Task: estimate the PET-MAD-S 1.6+D3(BJ) (machine-learned potential) result for HfSe2 (hafnium diselenide) (I-42d, #122).
Answer: volume per atom 32 A^3/atom

Task: estimate the GGA-PBEsol result for TaTiWMo (F-43m).
Answer: volume per atom 16 A^3/atom

Task: estimate the GGA-PBEsol result for ZnMgSeTe (R3m, #160).
Answer: volume per atom 27 A^3/atom

Q: What does r²SCAN give for Zr2CO (R-3m, #166) (uniaxially strained by -1% along [0001])?
A: The phonon resistivity ρph perpendicular to c at T = 300 K is 12.90 uOhm cm, the ρc (phonon-limited, 300 K) is 40.55 uOhm cm, the electron-phonon coupling parameter is 0.476 and the electronic mean free path at T = 300 K is 7.568 nm.

Task: estimate the GGA-PBEsol result for SrK2O2 (P-3m1, #164).
Answer: Voigt–Reuss–Hill shear modulus 7.53 GPa, aggregate Young's modulus Y (VRH) 18.44 GPa, c11 62.84 GPa, c12 14.71 GPa, c13 3.01 GPa and c33 3.35 GPa

Q: What does SevenNet-l3i5 (machine-learned potential) give for In2Zn2LuY3 (I4mm, #107) (remark: doubtful: it relaxed to a cell whose proportions differ from the given one's by over 8%)?
A: The volume per atom is 25 A^3/atom.

Q: What does GGA-PBEsol give for TlAsF6 (thallium hexafluoroarsenate) (R-3, #148) ((11-20) in-plane biaxial strain of -3%) (remark: without LO-TO splitting)?
A: The highest Γ-point phonon frequency is 649 1/cm.

Q: What does GGA-PBEsol give for Na3LiSr2O4 (Cm) (+2% biaxial strain in the (100) plane)?
A: The calculated Eg^dir is 2.771 eV.

Q: What does r2SCAN+D3(BJ) give for Ge2STe3 (Cm, #8) ((001) in-plane biaxial strain of +1.6%) (remark: doubtful: a label or description may not fit the structure that was computed; without LO-TO splitting)?
A: The highest Γ-point phonon frequency is 379 1/cm.

Task: estimate the PET-OMAD-S (machine-learned potential) result for WPtBaO6 (P312, #149) (remark: without LO-TO splitting).
Answer: highest Γ-point phonon frequency 737 1/cm

Task: estimate the r²SCAN result for TiCo2Al3 (P4/mmm).
Answer: phonon resistivity ρph perpendicular to c at T = 300 K 13.43 uOhm cm, ρc (phonon-limited, 300 K) 15.46 uOhm cm, electron-phonon coupling parameter 0.190 and electronic mean free path at T = 300 K 14.11 nm

Q: What does HSE06 give for Bi2PbK2 (Ibam, #72)?
A: The volume per atom is 45 A^3/atom.

Q: What does r²SCAN give for Ga3Sr3Ge2SbO14 (P321, #150) (+3% equibiaxial strain in (0001), other strain components zero)?
A: The calculated Eg^dir is 3.694 eV.

Task: estimate the r²SCAN result for Sn4HgSe5 (I4/m, #87).
Answer: calculated band-gap energy 0.0 eV

Task: estimate the HSE06 result for ZnPb4Se2Te3 (R3m, #160) (in the unit cell of Pb4CdSe2Te3).
Answer: avg. NN distance rNN 2.982 Å and mean distance d_avg of the 6 nearest atoms from the Zn site 2.966 Å

Q: What does DSH give for Al2BAs3 (I-4m2, #119) ((001) in-plane biaxial strain of +0.75%)?
A: The calculated Eg^dir is 1.576 eV.